First-principles data

| Compound | Space group | Method | Electrons per atom (filled shells, N 2p) | Band centre from the valence band top (filled shells, N 2p) [eV] |
|---|---|---|---|---|
| C15H9NO6 | P21/m | r2SCAN+rVV10 | 1.9 | -8.37 |